tetragonal BaAg2Hg2O4 in P4/nbm
functional: r2SCAN meta-GGA
highest polar longitudinal frequency: 615 cm-1

monoclinic Na5NpO6 in C2/m
functional: r2SCAN meta-GGA
highest polar longitudinal frequency: 683 cm-1

Mo2Si4O7(PO4)4 in P-1
functional: r2SCAN+U and HSE06
highest polar longitudinal frequency: 1289 cm-1

orthorhombic BiCuO3 in Pnma
functional: r2SCAN meta-GGA
highest polar longitudinal frequency: 704 cm-1

cubic Co5GaS8 in F-43m
functional: r2SCAN+U and HSE06
highest polar longitudinal frequency: 399 cm-1

tetragonal LaYV2O8 in I-4m2
functional: r2SCAN meta-GGA
highest polar longitudinal frequency: 953 cm-1

monoclinic IrSbSe4 in C2/m
functional: r2SCAN and r2SCAN+rVV10
highest polar longitudinal frequency: 243 cm-1

Ce3CoAlS7 in P63
functional: PBEsol+U
highest polar longitudinal frequency: 482 cm-1

tetragonal ordered ZnGe0.5Si0.5N2 in I-42m
functional: r2SCAN meta-GGA
highest polar longitudinal frequency: 882 cm-1

Cd2Si2AsP3 in C2
functional: r2SCAN meta-GGA
highest polar longitudinal frequency: 497 cm-1

monoclinic Mg3TeSe2 in Cc
functional: r2SCAN and r2SCAN+rVV10
highest polar longitudinal frequency: 329 cm-1

AgMg2AlTe4 in I-42m
functional: r2SCAN and r2SCAN+rVV10
highest polar longitudinal frequency: 326 cm-1

tetragonal Hf3GeO8 in I-42m
functional: r2SCAN meta-GGA
highest polar longitudinal frequency: 795 cm-1

trigonal ordered MgTe0.8S0.2 in P3m1
functional: r2SCAN and r2SCAN+rVV10
highest polar longitudinal frequency: 389 cm-1

triclinic CuNbO3F in P-1
functional: r2SCAN and HSE06
highest polar longitudinal frequency: 1019 cm-1

tetragonal Rb3Mn2Br7 in I4/mmm
functional: r2SCAN+U+rVV10 and HSE06
highest polar longitudinal frequency: 214 cm-1

trigonal BaZrWO6 in P-31c
functional: r2SCAN meta-GGA
highest polar longitudinal frequency: 717 cm-1

CaCuF5 in C2/c
functional: r2SCAN and HSE06
highest polar longitudinal frequency: 663 cm-1

monoclinic YCu2O4 in C2/c
functional: PBEsol+U
highest polar longitudinal frequency: 637 cm-1

Bi2GeO5 in Cmc21
functional: r2SCAN meta-GGA
highest polar longitudinal frequency: 861 cm-1

hexagonal La3CoWO6S3 in P6_3/m
functional: r2SCAN meta-GGA
highest polar longitudinal frequency: 635 cm-1

Sr2ZnSbAs in Cmc21
functional: r2SCAN and r2SCAN+rVV10
highest polar longitudinal frequency: 242 cm-1

orthorhombic KCu(CO3)F in Pmc2_1
functional: r2SCAN and HSE06
highest polar longitudinal frequency: 1592 cm-1

rhombohedral CsPrS2 in R-3m
functional: r2SCAN and r2SCAN+rVV10
highest polar longitudinal frequency: 280 cm-1